DFT (PBEsol) predicts that a (100)-oriented surface of orthorhombic NbTiO4 in #65 (10.0 Å film) has a workfunction of 4.78 eV.